## amorphous Ga-Zn oxide (Ga:Zn = 1:2), Ga atom (bonded to 4 O; to 5 O without the defect; 2.75 Å from the defect) at interstitial H (charge -1; as a hydroxyl; nearest metals Ga at 2.3 Å, Zn at 2.4 Å, Ga at 2.7 Å, Ga at 2.8 Å and Zn at 2.9 Å)
LAK on r2SCAN geometries results
remark: such values missed their lab check; a learned potential made the glass; metals trap two of the electrons, and in HSE06 such forms are almost never as stable as charge +1
nuclear quadrupole coupling constant C_Q of ⁷¹Ga: -22.8 MHz

## SiH2Cl2 adsorbed on germanium (100)-(2×1) with one OH and one H on every dimer, the OH groups lined up on the same side of the row, molecularly adsorbed at 0.78 per nm²
ωB97M-V//r2SCAN+rVV10 results
remark: not checked against measurements; at best metastable, as a reacted form is lower in r2SCAN+rVV10
adsorption energy E_ads (negative = exothermic): -0.63 eV

## V_O + S near the interface of a-HfO2 on a-InGaZn4O7, 0.6 Å deep in a-InGaZn4O7, measured from interface 1
DFT (r2SCAN) results
remark: one site in one model; one charge is only metastable; the glass itself may hold the carrier; includes a wider rearrangement of the stack; the same calculation in HSE06 missed its lab check
trap energy E_T − E_V for the +2/+1 transition, with respect to the a-InGaZn4O7 valence band: 1.82 eV

## V_O defect in amorphous In-Ga-Zn oxide, In/Ga/Zn = 1/3/2, O environment 2Ga + 1Zn, 5-site mean, E_F at the conduction band edge, with respect to ½O2
hybrid DFT (HSE06) results
remark: a learned potential made the glass; not checked against measurements
formation energy of the defect in the 0 charge state: 3.86 eV

## tricarbonyl(2,3-dimethylbutadiene)ruthenium adsorbed on bare TiN(100), molecularly adsorbed at 0.86 per nm²
r2SCAN+rVV10 in VASP results
remark: this method missed its lab check
adsorption energy E_ads (negative = exothermic): -1.82 eV

## an isolated pair of neutral V and Cr atoms, lowest electronic state found, relative to the separate atoms
scalar-relativistic CCSD(T) results
remark: not checked against measurements; less sure, as one determinant describes the pair poorly
pair potential V(r) at r = 1.3 Å: 4.998 eV
pair potential V(r) at r = 1.4 Å: 1.358 eV
pair potential V(r) at r = 1.5 Å: 0.235 eV
pair potential V(r) at r = 1.6 Å: -0.857 eV

## gaseous GeEt4, name: tetraethylgermane
ωB97X-D3(BJ) results
vibrational zero-point energy: 7.171 eV

## C2H6* → C2H5* + H* step on the Si-terminated PtSi(011) slab (axes b < a < c)
harmonic transition-state theory on optB88-vdW//rev-vdW-DF2 results
remark: the same calculation in rev-vdW-DF2 missed its lab check on barriers
200 °C forward rate constant, log10(k/s⁻¹): -1.2
300 °C forward rate constant, log10(k/s⁻¹): 0.9
400 °C forward rate constant, log10(k/s⁻¹): 2.4
log10 of the backward rate constant in site⁻¹ s⁻¹ at 300 °C and unit coverages: -6.7
log10 of the reaction probability per incident gas molecule at 300 °C: -10.5

## a-HfO2 slab with 6.7 surface OH per nm², reaction O-H* + Mo(C6H6)2 → O-Mo(C6H6)(C6H6·H)*, 1.19 nm² periodic slab model
optB88-vdW//r2SCAN+rVV10 results
remark: not checked against measurements; a structure isn't fully relaxed; one patch of a glass that a learned potential made
energy of the adsorbed products relative to the separated reactants: -0.29 eV

## gaseous CH3CH2CH2CHSH
ωB97M-V//ωB97X-D3(BJ) results
remark: not checked against measurements
adiabatic electron affinity: 0.61 eV

## bare W(110) surface, ordered monolayer of the phosphonic acid C12H27O3P (R-PO(OH)2 → RPO3H* + ½ H2, R = dodecyl), coverage 4.04 molecules nm⁻², 2 per surface cell
optB88-vdW on rev-vdW-DF2 geometries results
remark: not checked against measurements; noisy by about 0.05 eV
work function of the unfunctionalized surface: 5.07 eV

## GaN(0001) surface with 75% of the surface Ga sites terminated by NH2 and 25% by NH3, band of the scissor of NH2 bonded to Ga (the 4th highest in wavenumber of 4 such; 3 modes per cell), slab model with a cell area of 1.0 nm²
DFT (PBEsol) results
remark: the slab has an unscreened polarization field
harmonic vibrational frequency (intensity-weighted average): 1452 cm⁻¹

## ferroelectric t-PbTiO3(001) (P4mm) between (001)-oriented iridium plates with no voltage across them, 17 cation planes thick, ending in PbO, fcc Ir strained to fit the film, abrupt single-domain model
r2SCAN+rVV10 results
remark: this method missed its lab check; includes any change in the interface's bonding
Φ_n(P away from electrode) − Φ_n(P toward electrode): -0.21 eV
Φ_n(P away from electrode) − Φ_n(P toward electrode), scaled to a thick film: -0.20 eV
effective electrode screening length (λ_eff): -0.010 angstrom

## beryllium-doped wurtzite ZnO (8.33% of cation sites), (0001) film, in-plane biaxial strain -2%, a single quasi-random Zn44Be4O48 configuration
r2SCAN+rVV10 results
remark: this method missed its lab check
high-frequency dielectric constant perpendicular to the c axis: 4.15
extraordinary component of the high-frequency dielectric tensor, E ∥ c: 4.32

## ZrO2 with the monoclinic P21/c structure and 6.25% cationic substitution by Ge, lattice-matched to the polar phase's (001) plane under 0% biaxial strain, own minimum-energy orientation, cation disorder from a single Zr30Ge2O64 SQS
DFT (r2SCAN) results
remark: not checked against measurements
calculated VBM–CBM gap (counting any defect levels): 3.90 eV

## InGaZnO4 quenched into the amorphous state at 270 K ps⁻¹, Zn atom (bonded to 5 O; 3.54 Å from the defect) at an O vacancy (charge 0; the missing O was bonded to 2 In, 1 Ga and 1 Zn; nearest metals Ga at 1.5 Å, Zn at 2.2 Å, In at 2.3 Å, In at 2.8 Å and Ga at 3.3 Å)
HSE06 on r2SCAN geometries results
remark: such values missed their lab check; a learned potential made the glass; the sign means little, as η is near 1
⁶⁷Zn NQCC (C_Q): -14.2 MHz